Computed values

| Crystal | Symmetry | Case | Method | Theoretical E<sub>g</sub> [eV] |
|---|---|---|---|---|
| cesium lanthanum yttrium sulfide Cs<sub>3</sub>LaY<sub>2</sub>S<sub>6</sub> | Cm | - | DD-r2SCANH | 4.14 |
| Ti<sub>6</sub>Si<sub>2</sub>C | P-62m | - | HSE06 | 0.00 |
| InAl3N2Sb2 | Cm | - | r2SCAN+SOC | 0.00 |
| Cd4SnS3Se2 | Imm2 | on the lattice of Pb4SnS3Se2 | LDA | 0.00 |